crystal; space group; system; theory; smallest-magnitude principal value of the ¹³C hyperfine tensor [MHz]; intermediate-magnitude principal value of the ¹³C hyperfine tensor [MHz]; largest-magnitude principal value of the ¹³C hyperfine tensor [MHz]; core-polarization correction to the ¹³C Fermi-contact hyperfine coupling [MHz]
4H-carborundum; No. 186; complex of a P dopant on a Si site and a Mg dopant on a Si site, 4H polytype, charge +1, spin 1, on the quasi-cubic site of Si and the quasi-cubic site of Si, about C1 symmetry, nucleus: C with 3 Si at 1.85 to 1.87 Å and 1 Mg at 2.14 Å, 3.5 Å from the atom with the most spin; HSE06 hybrid DFT; -3.06; -4.03; 65.9; -27.0